Computed values

## ZrAuZn4 intermetallic (P6/mmm)
LDA results
remark: doubtful: it includes the strain energy of another functional's geometry
ΔE_f: -0.30 eV per atom

## ordered In0.75Al0.25As0.75Sb0.25 (Pm)
HSE06 results
calculated minimum direct band gap: 0.316 eV
directionally averaged hole effective mass (harmonic mean): 0.092 m0

## HfW2Si2C5 (R3m)
HSE06 results
remark: doubtful: the average over energy may be far from the value at the Fermi level itself, and can even change the other way
electronic density of states near the Fermi level (within about 0.2 eV): 0.245 states/eV per atom

## Mg3La intermetallic (P63/mmc)
r²SCAN results
e-ph resistivity at 300 K (I ∥ ab): 126.1 μΩ·cm
phonon resistivity ρ_ph parallel to c at T = 300 K: 87.53 μΩ·cm
EPC constant λ: 0.566
electronic mean free path ℓ at 300 K: 2.321 nm